DFT results

Within r2SCAN+U, MnPdAsO6 (space group C2/c) (at 300 K) is found to have a κph of 13 W m-1 K-1, an isotope-pure lattice thermal conductivity (LTC) of 14 W m-1 K-1, a κ_lat (grain size 100 nm) of 8.8 W m-1 K-1, a lattice thermal diffusivity αL of 4.6 mm²/s, a volumetric specific heat at constant volume of 2.92 MJ/(m³ K) and a specific-heat-weighted anharmonic phonon linewidth in percent of frequency of 0.98.